When CuBO2 (space group I-42d) is calculated with PBE, the formation energy from the elements is -1.44 eV per atom.
When Sc5Al2As7 (space group C2/m, No. 12) is calculated with PBE, the volume per atom is 20.3 Å^3/atom.
We ran SevenNet-l3i5 (machine-learned potential) on TaWMo2 (space group P2/m) (-2% biaxial strain in the (001) plane) and found that its volume per atom is 16.2 Å^3/atom.
We ran LDA on Sn5Ge3O8 (space group Cm, No. 8) (remark: doubtful: it includes the strain energy of another functional's geometry) and found that its formation energy from the elements is -1.30 eV per atom.
We ran PBEsol on Zn4As2S (space group P3m1, No. 156) and found that its crystallographic density D_x is 4.651 g/cm^3, its mean nearest-neighbor separation is 2.319 Å, its a is 4.102 Å, its unit-cell parameter c is 10.86 Å and its mean first-shell distance ⟨R⟩ for the Zn site is 2.462 Å.
We ran GFN1-xTB (tight binding) on SnSi7C8 (space group P3m1, No. 156) and found that its m_h* (harmonic average over directions) is 1.262 m₀.
We ran RPBE+D4 on luzonite-type Ga3AlAs4 and found that its volume per atom is 22.3 Å^3/atom.
We ran r2SCAN on Ca2H3AsO6 (space group P-62m, No. 189) and found that its volume per atom is 10.9 Å^3/atom.